Calculated properties

Q: What does LDA give for Ca2AsPS6 (R3) (+0.5% biaxial strain in the (0001) plane)?
A: The average volume per atom is 23 Å^3/atom.

Q: What does r2SCAN give for LaInC (P4/nmm) (on the lattice of LaInO) (remark: doubtful)?
A: The N(E) within ~0.2 eV of E_F is 0.771 states/eV per atom.

Task: estimate the r2SCAN result for PbCdSnS3 (P3m1) ((0001) plane strained biaxially by -1.5%).
Answer: average volume per atom 23 Å^3/atom

Task: estimate the PET-OMAD-S (machine-learned potential) result for GaAl4As4Sb (Imm2).
Answer: elastic-constant Debye temperature T_D 328.1 K

Q: What does MACE-MPA-0 (machine-learned potential) give for RhPt5 (Cmmm) ((010) plane strained biaxially by +1.5%)?
A: The lowest zone-center optical phonon frequency (negative if imaginary) is 98.67 cm⁻¹.

Task: estimate the PBEsol result for Ca2PtZn (Amm2).
Answer: formation energy per atom -0.6 eV per atom

Task: estimate the r2SCAN result for In6AlAs6Sb (R3m) (at 1 GPa).
Answer: volume change -1.693 %

Q: What does r2SCAN+D4 give for ThOHI (R-3m)?
A: The formation energy per atom is -2.4 eV per atom.

Q: What does r2SCAN give for In3P2Sb (P-4m2)?
A: The average volume per atom is 29 Å^3/atom.

Q: What does PBEsol+DMFT give for Mn3Co4Ge (I4/mmm)?
A: The largest paramagnetic-state d-shell local moment at long times is 3.364 Bohr magnetons and the maximum equal-time d-shell moment is 3.554 Bohr magnetons.

Q: What does r2SCAN+rVV10 give for IrRh5Ni3 (P31m)?
A: The net spin moment is 0.4 μ_B/atom.

Task: estimate the LDA result for SnGe3S4 (Pm) (remark: doubtful: it includes the strain energy of another functional's geometry).
Answer: formation energy per atom -0.4 eV per atom